Computed values

Ga<sub>5</sub>N<sub>2</sub>As<sub>2</sub>Sb [No. 8] by r2SCAN -> lattice parameter a 12.31 angstrom, unit cell dimension b 3.746 angstrom, unit-cell edge length c 9.232 angstrom, crystal density 5.829 g/cc, mean distance to the closest neighbouring atom 2.182 angstrom, conventional unit cell angle β 119.8 deg
OsY<sub>4</sub>Br<sub>4</sub> [No. 15] by PBEsol -> calculated largest energy gap near the Fermi level 0.613 eV, calculated E<sub>LUMO</sub> − E<sub>HOMO</sub> 0.613 eV
Al<sub>10</sub>CuNiMo<sub>4</sub> [No. 47], neutral missing Al atom (next to 6 Al, 2 Cu and 4 Mo), 32-atom cell by PBEsol -> density of states within about 0.4 eV of the Fermi energy 0.623 states/eV per atom, spin polarization near the Fermi level -11.14 %, net magnetic moment of the simulation cell (spin only) 1.477 Bohr magnetons, maximum local spin moment 0.351 Bohr magnetons
ordered Ga<sub>0.5</sub>Al<sub>0.5</sub>P<sub>0.5</sub>As<sub>0.5</sub> [No. 156] by PET-OMat-S (machine-learned potential) -> formation energy per atom -0.46 eV per atom
Cu<sub>3</sub>MnTe<sub>4</sub> [No. 215], neutral antisite Mn on the Te sublattice, 32-atom cell, from the pure elements by r2SCAN -> ΔE<sub>f</sub> 1.97 eV
PdIrSi<sub>2</sub>(010) [No. 11], 8.8 Å film by PBEsol -> density of states within about 0.2 eV of the Fermi energy 0.469 states/eV per atom
Sr3CaO4 [Pm-3m], N substituting for O (next to 6 Sr), 1 in 16 by r2SCAN -> lattice parameter a 5.093 angstrom, average bond length at the dopant site (6 nearest neighbors) 2.577 angstrom, ΔV<sub>atom</sub>/V<sub>atom</sub> 0.689 %
CoLi<sub>6</sub>O<sub>4</sub> [No. 137] by PBEsol -> calculated E<sub>LUMO</sub> − E<sub>HOMO</sub> 0.474 eV